DFT results

Formula, Symmetry, Functional, "Top of the phonon bands (144-site supercell, without LO-TO splitting) [cm-1]"
monoclinic HfO2, P21/c, r2SCAN, 820